DFT results

r2SCAN with HSE06 band edges run on Ag2CdSiS4 (Pmn21), P on Si's site (remark: further charges may be stable) finished: transition level (+/-) above E_v = 1.77 eV, transition level (+/-) below E_c = 0.43 eV
r2SCAN meta-GGA run on ZrFeP₀.₂₅Si₀.₇₅ (Pnma), random-alloy phase finished: E_form = -0.78 eV per atom